Compound  Functional  Remark  Vacancy-mediated migration barrier of substitutional Cd on Cu sites along [001], as an Cd–vacancy pair [eV]  Migration activation energy Em of interstitial(cy) Cd parallel to [001] [eV]
GB diffusion of Cd in the Σ5 (310)[001] symmetric tilt GB of fcc Cu  r²SCAN  this method missed its lab check; may depend on the cell's width  1.40  1.44